Calculated properties

We ran r2SCAN on the (10-10) surface of La2Pd4InGa (P-3m1) (ending in half a plane of InGa over LaPd2) and found that its direction-averaged surface stress (tensile positive) is 1.3 N/m.